First-principles data

| Compound | Space group | System | Functional | Remark | Result |
|---|---|---|---|---|---|
| WF6 + Si2H6 → W(SiH3)F5 + SiH3F (silylation, gas phase) | - | - | ωB97M-V//ωB97X-D3(BJ) | - | Eckart tunnelling factor κ at 100 °C for the highest TS 1; Eckart tunnelling factor κ at 200 °C for the highest TS 1; Eckart tunnelling factor κ at 300 °C for the highest TS 1; Eckart tunnelling factor κ at 400 °C for the highest TS 1 |
| Janus MoSSe homobilayer with atomic sequence S-Mo-Se-Se-Mo-S and stacking sequence AbA BcB from bottom to top | - | stacking listed bottom to top, anions in uppercase, under an out-of-plane electric field D/ε0, positive pointing up, fixed atomic positions | LDA | not checked against measurements | theoretical band-gap energy at -2 V/nm 1.272 eV; theoretical band-gap energy at -1 V/nm 1.280 eV; theoretical band-gap energy at -0.4 V/nm 1.280 eV; theoretical band-gap energy at 0 V/nm 1.276 eV; theoretical band-gap energy at 0.4 V/nm 1.271 eV; theoretical band-gap energy at 1 V/nm 1.260 eV |
| gas-phase reaction Hf(MeCp)2(CH3)2 + SiH3OH → Hf(OSiH3)(MeCp)(CH3)2 + MeCpH | - | second reactant: a molecular model of a lone silanol, in its smallest model; surface modeled: silica; MeCpH: 1-methylcyclopentadiene | transition-state theory with Eckart tunneling on ωB97M-V//ωB97X-D3(BJ) | not checked against measurements; part of the path wasn't followed, so the barrier may be higher | log10 of the bimolecular rate constant in cm³/(molecule·s) at 100 °C (high-pressure limit) -23.9; log10 of the bimolecular rate constant in cm³/(molecule·s) at 200 °C (high-pressure limit) -22.1; log10 of the bimolecular rate constant in cm³/(molecule·s) at 300 °C (high-pressure limit) -20.9; log10 of the bimolecular rate constant in cm³/(molecule·s) at 400 °C (high-pressure limit) -20.0 |
| lutetium monosilicide | Cmcm | Si_Lu-V_Lu pair | RPBE | the same calculation in r2SCAN missed its lab check on diffusion in compounds; its lowest form is 2 × Lu vacancy plus Si interstitial | effective defect formation energy in the stoichiometric compound at 300 °C 4.17 eV |
| clean W(110) | - | reaction Mo(MeCp)(CO)2(NO) → O* + C8H7MoNO2* (Mo(MeCp)(CO)2(NO) = dicarbonyl(methylcyclopentadienyl)(nitrosyl)molybdenum) at a full inhibitor layer of acetic acid (bound by AcOH → C2H3O2* + ½ H2; 7.4 per nm²), surface cell area 1.48 nm² | r²SCAN+rVV10 | not checked against measurements; from a constrained structure, not a true saddle; the inhibitors move aside, over an unknown barrier | ΔE‡ relative to the separated reactants 3.68 eV; activation energy Ea referenced to the adsorbed state 4.21 eV |
| reaction Mo(CH2CHCH2)Cp(CO)2* + H* → Mo(CH2CHCH2)(CO)2* + CpH* on Mo(110) precovered with 4.6 H per nm² | - | supercell area of 1.75 nm² | harmonic transition-state theory on optB88-vdW//rev-vdW-DF2 | the same calculation in rev-vdW-DF2 missed its lab check on clean surfaces' barriers; a bond is so stretched that an adsorbate may be little more than its pieces; an adsorbed state may be short-lived; the barrier may be far too high, as the path may not begin at the reactant's lowest pose; the barrier may be too low, as DFT didn't follow the whole path; DFT didn't follow the whole path; may be too fast, as any rise to the separated fragments isn't counted | log10 k_fwd (s⁻¹ per site, unit coverages) at 200 °C -17.6; log10 k_fwd (s⁻¹ per site, unit coverages) at 300 °C -12.2; log10 k_fwd (s⁻¹ per site, unit coverages) at 400 °C -8.4 |
| single O atom adsorbed on a suspended 2H-WTe2 monolayer | - | - | HSE06 | the same atoms are lower as another defect; not checked against measurements | formation energy of the neutral defect relative to gas-phase O2 0.32 eV |
| wurtzite AlN | P63mc | Re on Al's site, in its lowest form at each charge | DD-r²SCAN | not checked against measurements | relaxation volume for q = +2, EF at the VBM 5.0 Å^3; relaxation volume in charge state +2 with the Fermi level at the conduction band minimum 19.1 Å^3; dE_f/dε_∥ ((001) biaxial strain, tension positive, charge state +2, EF = E_VBM) 33 meV/%; linear coefficient of E_f(ε) for uniaxial stress in the [100] direction, ε > 0 in tension, charge state +2, εF at the VBM 12 meV/% |
| hafnium zirconate | Pc | Si_{Hf} center, polar orthorhombic phase, Hf and Zr in alternate (001) planes, charge +1, spin 1/2, about C1 symmetry, nucleus: Zr with 7 O at 2.03 to 2.27 Å, 3.73 Å from the atom with the most spin | HSE06 | the isotropic part is numerically unsure by about 3 MHz; the isotropic part lacks core polarization | isotropic component of the ⁹¹Zr hyperfine tensor 2.27 MHz |
| Ge(111):H with one H bonded to each outermost Ge | - | reaction Ge-H* + MoO2Cl2 → Ge-MoO2Cl* + HCl (ligand exchange on a hydrogen-ended surface), 1.25 nm² supercell | transition-state theory on HSE06-D3(BJ)//r²SCAN+rVV10 | not checked against measurements | log10(k/s⁻¹) from the adsorbed state at 300 °C 3.1; log10(k/s⁻¹) from the adsorbed state at 400 °C 4.5 |
| polar orthorhombic (Pca21) ZrO2 with Y on 6.25% of the cation sites and compensating vacancies on 1.56% of the O sites | - | (001) film at -3% biaxial strain, one quasi-random Zr30Y2O63 cell, single domain, axis 1 the long one and 3 along the polarization as counted from fluorite | LDA | not checked against measurements | C44 82 GPa; C55 88 GPa; C66 133 GPa |
| (0001)-oriented LaF3 surface | - | reaction La* + 3 F* + 2 HCl(g) → La vacancy + LaFCl2(g) + 2 HF(g) at a top La atom (originally bonded to 9 F), 1.33 nm² supercell | r²SCAN+rVV10 | this method missed its lab check on which materials etch | overall energy of reaction per atom etched 6.36 eV |